DFT results

formula & case & functional & remark & 0 K thermochemical limit for the reaction [eV] \\
\hline
gas-phase dissociative electron attachment e⁻ + Sb(iPr)Cl2 → Sb(iPr)Cl⁻ + Cl & - & r2SCAN-D4//ωB97X-D3(BJ) & not checked against measurements & 2.13 \\
gas-phase ion-pair formation e⁻ + Mg(vinyl)2 → Mg(vinyl)⁺ + C2H3⁻ + e⁻ & - & PBE0-D3(BJ)//ωB97X-D3(BJ) & not checked against measurements & 9.14 \\
gas-phase dissociative electron attachment e⁻ + SiH3(CH2SiMe3) → SiH3⁻ + CH2SiMe3 & - & B2GP-PLYP-D3(BJ)//ωB97X-D3(BJ) & not checked against measurements & 2.46 \\
O-atom loss on electron ionization of gaseous PtOCl (products: PtCl⁺ + O + 2 e⁻) & - & ωB97M-V//ωB97X-D3(BJ) & not checked against measurements; unsure, as CCSD(T) disagrees; a ground state's spin is unsure; spin-contaminated & 13.17 \\
gas-phase ion-pair formation e⁻ + CuCl(py) → CuCl⁻ + pyridine⁺ + e⁻ & py: pyridine & B2GP-PLYP-D3(BJ)//ωB97X-D3(BJ) & not checked against measurements & 9.86 \\
the gas-phase ion-pair formation e⁻ + CuCl(NH2) → Cu(NH2)⁺ + Cl⁻ + e⁻ & - & ωB97M-V//ωB97X-D3(BJ) & not checked against measurements; the double hybrid and the other functionals disagree & 7.79 \\
polar dissociation of an isolated LaF₂ molecule to LaF⁺ and F⁻ by electron impact & - & CCSD(T)//ωB97X-D3(BJ) & not checked against measurements & 8.85 \\
gas-phase dissociative ionization e⁻ + HMe-amd → Me-amd + H⁺ + 2 e⁻ & parent molecule: N,N'-dimethylacetamidine & ωB97M-V//ωB97X-D3(BJ) & - & 17.48 \\
CrO + F⁺ + 2e⁻ channel in the electron ionization of gas-phase CrOF & - & CCSD(T)//ωB97X-D3(BJ) & not checked against measurements; some of this molecule's thresholds have a large triples correction & 23.16 \\
gas-phase dissociative electron attachment e⁻ + CF2=CFCH=CH2 → CH2CCFCF2 + H⁻ & parent molecule: 1,1,2-trifluoro-1,3-butadiene & CCSD(T)//ωB97X-D3(BJ) & not checked against measurements & 3.82 \\
polar dissociation of an isolated SiHBr₂I molecule to SiHBr₂⁺ and I⁻ by electron impact & - & CCSD(T)//ωB97X-D3(BJ) & not checked against measurements & 7.70 \\
gas-phase dissociative ionization e⁻ + Fe(CO)3(SMe2) → Fe(CO)2(SMe2)⁺ + CO + 2 e⁻ & - & ωB97M-V//ωB97X-D3(BJ) & not checked against measurements; far from the other functionals; a ground state's spin is unsure & 7.04 \\
the gas-phase ion-pair formation e⁻ + HNC → CN⁻ + H⁺ + e⁻ & parent molecule: hydrogen isocyanide & r2SCAN-D4//ωB97X-D3(BJ) & not checked against measurements & 14.52 \\
gas-phase dissociative electron attachment e⁻ + Si(nPr)(OMe) → Si(OMe) + nPr⁻ & - & ωB97M-V//ωB97X-D3(BJ) & not checked against measurements & 3.10 \\
the gas-phase dissociative electron attachment e⁻ + MoO2Cl2 → MoO2Cl⁻ + Cl & - & B2GP-PLYP-D3(BJ)//ωB97X-D3(BJ) & not checked against measurements; a ground state's spin is unsure & 2.08 \\
ReO₃ + F⁻ channel of DEA to gaseous ReO₃F & - & CCSD(T)//ωB97X-D3(BJ) & not checked against measurements; some of this molecule's thresholds have a large triples correction & 2.04 \\
the gas-phase dissociative electron attachment e⁻ + CH2=CMeCOOMe → CH3OCO + CH3CCH2⁻ & parent molecule: methyl methacrylate & r2SCAN-D4//ωB97X-D3(BJ) & not checked against measurements & 3.61 \\
polar dissociation of an isolated TiCl₃(NCO) molecule to TiCl₂(NCO)⁺ and Cl⁻ by electron impact & - & ωB97M-V//ωB97X-D3(BJ) & not checked against measurements & 8.98 \\
gas-phase dissociative electron attachment e⁻ + Si(NMe2) → Si⁻ + NMe2 & - & ωB97M-V//ωB97X-D3(BJ) & not checked against measurements & 2.66 \\
gas-phase dissociative electron attachment e⁻ + GaMe2(NEtMe) → GaMe2⁻ + NEtMe & - & r2SCAN-D4//ωB97X-D3(BJ) & not checked against measurements & 2.26 \\
gas-phase electron-impact dissociative ionization LaCl₂(NCO) + e⁻ → NCO⁺ + LaCl₂ + 2e⁻ & - & B2GP-PLYP-D3(BJ)//ωB97X-D3(BJ) & not checked against measurements & 17.01 \\
TiHF + H⁺ + 2e⁻ channel in the electron ionization of gas-phase TiH₂F & - & ωB97M-V//ωB97X-D3(BJ) & not checked against measurements; an electronic state is unsure & 16.13 \\
gas-phase dissociative electron attachment e⁻ + Te(iPr) → Te⁻ + iPr & - & B2GP-PLYP-D3(BJ)//ωB97X-D3(BJ) & not checked against measurements; a structure keeps a stray imaginary mode & 0.21 \\
gas-phase dissociative electron attachment e⁻ + Re(O)Me → ReO⁻ + CH3 & - & ωB97M-V//ωB97X-D3(BJ) & not checked against measurements & 1.71 \\
gas-phase dissociative ionization e⁻ + BCl2(OMe) → BCl(OMe) + Cl⁺ + 2 e⁻ & - & CCSD(T)//ωB97X-D3(BJ) & not checked against measurements & 18.03 \\
gas-phase dissociative ionization e⁻ + WCp2H2 → WCp2H⁺ + H + 2 e⁻ & - & r2SCAN-D4//ωB97X-D3(BJ) & not checked against measurements & 9.00 \\
gas-phase dissociative electron attachment e⁻ + Nb(O)Me → NbMe + O⁻ & - & ωB97M-V//ωB97X-D3(BJ) & not checked against measurements; unsure, as CCSD(T) disagrees & 6.01 \\
the gas-phase dissociative electron attachment e⁻ + GaH(AsH3) → Ga(AsH3) + H⁻ & - & PBE0-D3(BJ)//ωB97X-D3(BJ) & not checked against measurements & 2.10 \\
gas-phase dissociative electron attachment e⁻ + MgCl(SMe) → MgCl + SMe⁻ & - & CCSD(T)//ωB97X-D3(BJ) & not checked against measurements & 1.40 \\
gas-phase dissociative ionization e⁻ + iPr-fmd → (CH3)2CHNCNCH(CH3)2⁺ + H + 2 e⁻ & parent molecule: the neutral radical of the N,N'-diisopropylformamidinato ligand & ωB97M-V//ωB97X-D3(BJ) & not checked against measurements & 9.77 \\
TiCl₂(OSiH₃) + Cl⁻ channel of DEA to gaseous TiCl₃(OSiH₃) & - & PBE0-D3(BJ)//ωB97X-D3(BJ) & not checked against measurements & 0.41 \\
the gas-phase dissociative ionization e⁻ + SiF(NH3) → Si(NH3) + F⁺ + 2 e⁻ & - & PBE0-D3(BJ)//ωB97X-D3(BJ) & not checked against measurements & 23.17 \\